Calculated properties

PBEsol gives CsK<sub>2</sub>SbO<sub>4</sub> (space group I-4, no. 82) (remark: doubtful) a hole mass (harmonic mean over directions) of 2.832 m_e.